{"compound": "4H-carborundum", "system": "vanadium substituting for Si complexed with Cl substituting for C, 4H polytype, charge +3, spin 1/2, on the quasi-cubic site of C and the quasi-cubic site of Si, about Cs symmetry, nucleus: C with 3 Si at 1.86 to 1.87 Å and 1 V at 1.95 Å, 1.95 Å from the atom with the most spin, mean of 2 alike", "method": "PBEsol on HSE06 geometries", "isotropic ¹³C hyperfine coupling a [MHz]": -9.76, "axial ¹³C hyperfine coupling b (A∥ = a + 2b) [MHz]": 3.56, "net spin on the atom (in its Voronoi cell) [electrons]": 0.026}